Calculated properties

the reaction Rh(EtCp)(chd)* + H* → Rh(chd)* + EtCpH* on Rh(111) precovered with 10.2 H per nm² (1.57 nm² cell, EtCpH: 1-ethylcyclopentadiene, chd: 1,3-cyclohexadiene) was studied in harmonic transition-state theory on r2SCAN+rVV10//rev-vdW-DF2 (remark: the same calculation in rev-vdW-DF2 missed its lab check on clean surfaces' barriers; the path may rise further; only an estimate, as no saddle converged; the slab's lower magnetic state isn't used; may be too fast, as any rise to the separated fragments isn't counted), where its log10 of the forward rate constant in s⁻¹ (200 °C, per site at unit coverages) equals 2.7, its log10 of the forward rate constant in s⁻¹ (300 °C, per site at unit coverages) equals 4.4 and its log10 of the forward rate constant in s⁻¹ (400 °C, per site at unit coverages) equals 5.6.

the decomposition of surface-bound CH<sub>3</sub>CH<sub>2</sub>I to surface-bound C<sub>2</sub>H<sub>5</sub> and I on Ir(111) with 7.8 coadsorbed Cl atoms per nm² (1.03 nm² cell) was studied in harmonic transition-state theory on r2SCAN+rVV10//rev-vdW-DF2 (remark: the same calculation in rev-vdW-DF2 missed its lab check on clean surfaces' barriers; the barrier may be too high, as the path starts above the reactants' lowest state; the layer rearranges into a higher form than its reference, and a lower one may exist; the search may have missed a lower arrangement of the layer; a lower path, on which other bonds change too, may exist), where its log10 of the forward rate constant in s⁻¹ (200 °C) equals -6.3, its log10 of the forward rate constant in s⁻¹ (300 °C) equals -2.9, its log10 of the forward rate constant in s⁻¹ (400 °C) equals -0.5 and its log10 of the reaction probability per collision from the gas (300 °C, if the layer doesn't block it) equals -15.0.

the reaction Ru(chd)(CO)3* → Ru(CO)3* + chd* on Ru(10-15) (chd: 1,3-cyclohexadiene) was studied in harmonic transition-state theory on optB88-vdW//rev-vdW-DF2 (remark: the same calculation in rev-vdW-DF2 missed its lab check on barriers; the barrier may be far too high, as the path may not begin at the reactant's lowest pose; it probably has a faster way to split; DFT didn't follow the whole path), where its log10 of the forward rate constant in s⁻¹ (200 °C) equals -0.2, its log10 of the forward rate constant in s⁻¹ (300 °C) equals 2.0 and its log10 of the forward rate constant in s⁻¹ (400 °C) equals 3.5.

Within harmonic transition-state theory on r2SCAN+rVV10//rev-vdW-DF2, HCOOH(ads) → CHOH(ads) + O(ads) on Mo(321) at a C<sub>6</sub>H<sub>6</sub> precoverage of 1.2 nm⁻² (1.67 nm² cell) (remark: the same calculation in rev-vdW-DF2 missed its lab check on clean surfaces' barriers) is found to have a log10 of the forward rate constant in s⁻¹ (200 °C) of 7.5, a log10 of the forward rate constant in s⁻¹ (300 °C) of 8.4, a log10 of the forward rate constant in s⁻¹ (400 °C) of 9.1 and a log10 of the backward rate constant in s⁻¹ (300 °C, per site at unit coverages) of -2.5.